Simulation summary

low-density amorphous structure of InGaZnO4 at 5.53 grams per cubic centimetre, Ga atom (bonded to 5 O; 3.62 Å from the defect) at an O vacancy (charge +2; the missing O was bonded to 1 In and 2 Ga; nearest metals In at 2.3 Å, Ga at 2.5 Å, Zn at 2.9 Å, Ga at 3.1 Å and Ga at 3.5 Å)
functional: r²SCAN
remark: such values missed their lab check; a learned potential made the glass
⁷¹Ga quadrupolar coupling constant C_Q: -18.2 MHz
electric field gradient asymmetry parameter: 0.85

gallium zinc oxide (amorphous, 1 Ga per 1 Zn), Ga atom (bonded to 4 O; 3.22 Å from the defect) at interstitial H (charge -1; as a hydroxyl; nearest metals Zn at 2.3 Å, Ga at 2.3 Å, Ga at 2.5 Å, Ga at 3.2 Å and Zn at 3.3 Å)
functional: HSE06 on r2SCAN geometries
remark: such values missed their lab check; a learned potential made the glass; it may ionize in a larger cell; metals trap two of the electrons, and in HSE06 such forms are almost never as stable as charge +1; includes a lasting rearrangement of the glass
⁷¹Ga quadrupolar coupling constant C_Q: 10.1 MHz

amorphous In-Ga-Zn oxide (In:Ga:Zn = 2:1:1), Ga atom (bonded to 5 O at 1.87 to 2.02 Å), defect-free, quenched sample 3
functional: HSE06 on r2SCAN geometries
remark: such values missed their lab check; a learned potential made the glass; the sign means little, as η is near 1
⁷¹Ga quadrupolar coupling constant C_Q: 17.4 MHz

amorphous In-Ga-Zn oxide (In:Ga:Zn = 1:2:1), Ga atom (bonded to 4 O; 2.52 Å from the defect) at interstitial H (charge -1; as a hydroxyl; nearest metals Zn at 2.4 Å, Ga at 2.5 Å, Zn at 2.6 Å, Ga at 2.7 Å and Zn at 2.7 Å)
functional: HSE06 on r2SCAN geometries
remark: such values missed their lab check; a learned potential made the glass; it may ionize in a larger cell; metals trap two of the electrons, and in HSE06 such forms are almost never as stable as charge +1
⁷¹Ga quadrupolar coupling constant C_Q: 21.5 MHz

indium gallium oxide (amorphous, 1 In per 1 Ga), Ga atom (bonded to 4 O; to 5 O without the defect; 3.62 Å from the defect) at an O vacancy holding two H (charge +2; as one H on metal and a hydroxyl; the missing O was bonded to 1 In and 2 Ga; nearest metals Ga at 1.8 Å, Ga at 1.9 Å, In at 2.4 Å, Ga at 3.4 Å and In at 3.8 Å)
functional: r²SCAN
remark: such values missed their lab check; a learned potential made the glass
⁷¹Ga quadrupolar coupling constant C_Q: 13.6 MHz
electric field gradient asymmetry parameter: 0.80

amorphous oxide with a metal composition of In:Ga:Zn = 2:2:1, Ga atom (bonded to 4 O; 3.56 Å from the defect) at interstitial H (charge -1; as H on metal; nearest metals In at 1.8 Å, In at 2.0 Å, Ga at 2.8 Å, In at 3.1 Å and Zn at 3.2 Å)
functional: r²SCAN
remark: such values missed their lab check; a learned potential made the glass; usually not the lowest form at this charge
⁷¹Ga quadrupolar coupling constant C_Q: 28.7 MHz
electric field gradient asymmetry parameter: 0.65

amorphous oxide with a metal composition of In:Ga:Zn = 1:3:2, Ga atom (bonded to 4 O; 3.21 Å from the defect) at interstitial H (charge +1; as a hydroxyl; nearest metals Ga at 2.4 Å, Zn at 2.5 Å, Ga at 2.9 Å, In at 3.0 Å and In at 3.0 Å)
functional: HSE06 on r2SCAN geometries
remark: such values missed their lab check; a learned potential made the glass
⁷¹Ga quadrupolar coupling constant C_Q: 9.9 MHz

indium gallium oxide (amorphous, 1 In per 5 Ga), Ga atom (bonded to 4 O at 1.80 to 1.91 Å), defect-free quenched configuration #2
functional: r²SCAN
remark: such values missed their lab check; a learned potential made the glass
⁷¹Ga quadrupolar coupling constant C_Q: 16.0 MHz
electric field gradient asymmetry parameter: 0.39

amorphous oxide with a metal composition of In:Ga:Zn = 1:1:4, Ga atom (bonded to 4 O; 3.18 Å from the defect) at an O vacancy holding two H (charge 0; as two H on metals; the missing O was bonded to 1 In and 3 Zn; nearest metals Zn at 1.9 Å, Zn at 2.1 Å, Zn at 2.3 Å, In at 2.6 Å and Zn at 3.1 Å)
functional: HSE06 on r2SCAN geometries
remark: such values missed their lab check; a learned potential made the glass
⁷¹Ga quadrupolar coupling constant C_Q: 11.9 MHz

amorphous In-Ga-Zn oxide (In:Ga:Zn = 3:1:1), Ga atom (neighbours O at 1.82, 1.84 and 1.94 Å; H at 1.56 Å; nearest metal In at 3.05 Å; 1.56 Å from the defect) at interstitial H (charge -1; as H on metal; nearest metals Ga at 1.6 Å, Ga at 2.1 Å, Ga at 3.1 Å, In at 3.2 Å and In at 3.2 Å)
functional: r²SCAN
remark: such values missed their lab check; a learned potential made the glass; usually not the lowest form at this charge
⁷¹Ga quadrupolar coupling constant C_Q: 24.3 MHz
electric field gradient asymmetry parameter: 0.57

amorphous oxide with a metal composition of In:Ga:Zn = 3:2:1, Ga atom (bonded to 4 O at 1.84 to 1.90 Å) (the higher in coupling of 2 such), defect-free quenched configuration #2
functional: HSE06 on r2SCAN geometries
remark: such values missed their lab check; a learned potential made the glass
⁷¹Ga quadrupolar coupling constant C_Q: 24.3 MHz

amorphous oxide with a metal composition of In:Ga:Zn = 2:1:2, Ga atom (bonded to 5 O; 2.96 Å from the defect) at interstitial H (charge -1; as H on metal; nearest metals In at 1.8 Å, In at 2.0 Å, In at 3.0 Å, Ga at 3.0 Å and Zn at 3.2 Å)
functional: HSE06 on r2SCAN geometries
remark: such values missed their lab check; a learned potential made the glass; usually not the lowest form at this charge
⁷¹Ga quadrupolar coupling constant C_Q: 26.6 MHz

glassy Ga2O3, Ga atom (bonded to 5 O; 3.90 Å from the defect) at an O vacancy holding one H (charge -1; as H on metal; the missing O was bonded to 3 Ga; nearest metals Ga at 1.7 Å, Ga at 1.8 Å, Ga at 2.5 Å, Ga at 3.0 Å and Ga at 3.7 Å)
functional: HSE06 on r2SCAN geometries
remark: such values missed their lab check; a learned potential made the glass; metals trap two of the electrons, and in HSE06 such forms are almost never as stable as charge +1
⁷¹Ga quadrupolar coupling constant C_Q: -11.6 MHz

amorphous Ga-Zn oxide (Ga:Zn = 1:2), Ga atom (with a share of the trapped electrons; neighbours O at 1.86, 1.89 and 1.97 Å; nearest metal Zn at 2.35 Å; 3.22 Å from the defect) at an O vacancy holding one H (charge -1; as H on metal; the missing O was bonded to 2 Ga and 1 Zn; nearest metals Zn at 1.6 Å, Ga at 1.8 Å, Zn at 3.0 Å, Ga at 3.2 Å and Zn at 3.3 Å)
functional: LAK on r2SCAN geometries
remark: such values missed their lab check; a learned potential made the glass; metals trap two of the electrons, and in HSE06 such forms are almost never as stable as charge +1
⁷¹Ga quadrupolar coupling constant C_Q: 25.9 MHz
electric field gradient asymmetry parameter: 0.71

indium gallium oxide (amorphous, 2 In per 1 Ga), Ga atom (bonded to 4 O; 2.51 Å from the defect) at an O vacancy holding one H (charge +1; as H on metal; the missing O was bonded to 1 In and 2 Ga; nearest metals Ga at 2.1 Å, Ga at 2.5 Å, In at 3.1 Å, Ga at 3.2 Å and Ga at 3.6 Å)
functional: r²SCAN
remark: such values missed their lab check; a learned potential made the glass
⁷¹Ga quadrupolar coupling constant C_Q: -19.0 MHz
electric field gradient asymmetry parameter: 0.85

gallium zinc oxide (amorphous, 2 Ga per 1 Zn), Ga atom (bonded to 4 O; 3.51 Å from the defect) at interstitial H (charge -1; as H on metal; nearest metals Ga at 1.6 Å, Zn at 1.8 Å, Ga at 2.9 Å, Ga at 3.2 Å and Zn at 3.2 Å)
functional: HSE06 on r2SCAN geometries
remark: such values missed their lab check; a learned potential made the glass; usually not the lowest form at this charge; includes a lasting rearrangement of the glass
⁷¹Ga quadrupolar coupling constant C_Q: 12.2 MHz